{"formula": "platinum(IV) bromide", "sg": "C2/c", "xc": "HSE06 hybrid DFT", "computed energy gap [eV]": 1.82}